Formula & Space group & Case & Functional & Remark & Ionisation energy of the most stable surface (DD-RSH-CAM) [eV] & Depth of the DD-RSH-CAM conduction band minimum below the vacuum level [eV] \\
\hline
CsBSe2 & R-3c & (10-11) surface & DD-RSH-CAM, as a correction to r²SCAN & about 0.8 eV less on a face of like energy & 6.43 & 1.68 \\
monoclinic SrCa$_3$N$_2$F$_2$(010) surface & P2/c, No. 13 & - & DD-RSH-CAM, as a correction to r²SCAN & - & 2.44 & -1.27 \\
trigonal SbSi$_6$N$_7$(10-10) surface & P31c, No. 159 & - & DD-RSH-CAM, as a correction to r²SCAN & - & 6.01 & 2.04 \\
trigonal Ge$_6$AsN$_7$(10-10) surface & P31c, No. 159 & - & DD-RSH-CAM, as a correction to r²SCAN & - & 6.03 & 2.93 \\
SrB2S4 & R-3 & (0001) surface & DD-RSH-CAM, with the vacuum from r²SCAN & - & 8.26 & 3.36 \\